DFT results

## MnNiTe6 (space group R-3)
r2SCAN meta-GGA results
largest on-site spin moment (sphere-integrated): 3.69 μB

## Ba2Te5ZnZr (space group Cmc21)
r²SCAN+rVV10 results
electron density-of-states effective mass: 1.0 m_0
conduction band effective density of states N_c at 300 K: 2.6e+19 per cm³
spacing of the two lowest CBs: 0.08 eV
hole effective mass: 0.86 m_0
m_h* (DOS): 1.3 m_0
effective valence band density of states (300 K): 3.6e+19 per cm³

## Ca2Pd2Sb (space group C2/c)
r2SCAN meta-GGA results
NN Pd–Sb separation: 2.71 Å
NN Ca–Pd separation: 2.99 Å

## ScZrIr (space group Pnma)
r2SCAN meta-GGA results
density of electronic states at ε_F: 0.89 per eV per atom

## FeLa3O7 (space group Cmcm)
r²SCAN+U results
bulk elastic modulus: 115 GPa

## Hf2Mo3Si4 (space group P21/c)
r2SCAN meta-GGA results
density of electronic states at ε_F: 0.58 per eV per atom

## Sr5Al5Sn (space group P-6m2)
r2SCAN meta-GGA results
remark: metallic, and in good metals electrons carry most of the heat
bulk modulus divided by modulus of rigidity: 1.59
longitudinal sound velocity: 4.43 km/s
transverse wave speed c_T: 2.59 km/s
average elastic wave velocity v_m: 2.88 km/s
Debye temperature: 279 K
amorphous limit of the lattice thermal conductivity: 0.57 W/m-K

## NbSi (space group Cmcm)
r2SCAN meta-GGA results
G: 106 GPa
modulus of elasticity: 271 GPa
negative ratio of transverse to axial strain: 0.27
calculated density: 6.55 g/cm^3
bulk modulus of elasticity: 195 GPa
universal anisotropy index A^U: 0.45

## KMoO7P2 (space group P21/c)
HSE06 hybrid DFT results
calculated E_gap: 4.14 eV

## HgSb4Se7 (space group P-3m1)
r²SCAN+rVV10 results
average volume per atom: 26.5 Å^3/atom

## HfTaW (space group Imma)
r2SCAN meta-GGA results
remark: metallic, and in good metals electrons carry most of the heat
Wiedemann–Franz estimate of κ_e at T = 300 K: 24 W/m-K
bulk modulus divided by modulus of rigidity: 3.01
longitudinal sound velocity: 4.22 km/s
transverse wave speed c_T: 2.03 km/s
average elastic wave velocity v_m: 2.28 km/s
Debye temperature: 254 K
amorphous limit of the lattice thermal conductivity: 0.65 W/m-K

## Al8CaPd4 (space group I4/mmm)
r2SCAN meta-GGA results
interband contribution to ε_2 at 3 eV: 17
interband contribution to ε_2 at 5 eV: 6.5